Within N12, Ag3Au5Ga6 (Amm2) (remark: doubtful: it includes the strain energy of another functional's geometry) is found to have an Ag4Ga3–Au4Ga3 mixing energy (I4mm endmembers as reference) of -16.05 meV per atom.

Within PBEsol, AgAu3Ga3 (Fmm2) (remark: doubtful: the cell and its end members may not have kept one structure) is found to have an Ag4Ga3–Au4Ga3 mixing energy (I4mm endmembers as reference) of -30.49 meV per atom.